First-principles data

With r²SCAN, we obtain for the (100) surface of Pb3Sn2Se5 [Immm] (8.5 Å film) a surface energy σ of 0.2 J m⁻². With r²SCAN, we obtain for a (001) slab of Ca2PtAs2 (approximately 10 Å thick, indexed in the unit cell of the ordered structure) a calculated E_gap of 0.0 eV. With EV93, we obtain for a neutral missing hafnium atom (site 1 of 5) in Hf5ZrC3N3 [P3m1, No. 156] (supercell of 36 atoms) a density of states within about 0.4 eV of the Fermi energy of 0.195 states/eV per atom. Calculations on a neutral missing nitrogen atom (site 3 of 4) in AlB6N7 [C2, No. 5] (vs. pure elements, 56 atoms/cell) with mBEEF (remark: doubtful: it includes the strain energy of another functional's geometry) yield a formation energy E_f of 7.7 eV. With r²SCAN, we obtain for Cu substituting for Al (site 5 of 7) in WAl4 [P1] (1 in 24) an a of 5.175 Å, a cell length b of 5.218 Å, a c-axis length of 9.137 Å, an average nearest-neighbor distance at the 13-coordinate dopant site of 2.850 Å and a ΔV_atom/V_atom of -1.489 %. With HSE, we obtain for an indium dopant on a germanium site in GeTe2 [I-42d, No. 122] (In doping level: 25%) a calculated largest eigenvalue gap in the neighborhood of the Fermi level of 0.739 eV and a calculated ε(lowest unoccupied) − ε(highest occupied) of 0.000 eV. In the lab, GeTe2 (phase not stated) shows an optical gap of 0.84 eV (film, annealed at 60 °C, partly crystallised, Tauc plot). With HSEsol, we obtain for the (11-20) face of BaIr [R-3m, No. 166] (thickness t = 6.5 Å) a density of states within about 0.2 eV of the Fermi energy of 0.375 states/eV per atom, a spin polarization near EF of 49.06 % and a largest local spin magnetic moment μ_spin of 0.304 μ_B. With PET-OMat-S (machine-learned potential), we obtain for Li9MgCo2O3 [P-3m1, No. 164] (remark: doubtful) a ΔH_mix relative to Li3MgO (Pm-3m) and Li3CoO (Pm-3m) of 2.380 meV atom⁻¹. Calculations on NbMnIrAl [F-43m, No. 216] with PET-OMat-S (machine-learned potential) yield a compression modulus of 226 GPa. With HSE, we obtain for Pt substituting for Ag in AgInSe2 [R-3m] (1 in 7) (remark: doubtful: it includes the strain energy of another functional's geometry) a substitution energy E_sub of 1.0 eV. Calculations on Sb substituting for Ge in Ca2GaGeAs [P21/m] (1 in 6) with PET-OMAD-S (machine-learned potential) yield a substitution energy E_sub of -0.6 eV. Calculations on CsRbAg6Te2S2 [Cm] with r²SCAN yield a volume per atom of 34 A^3/atom.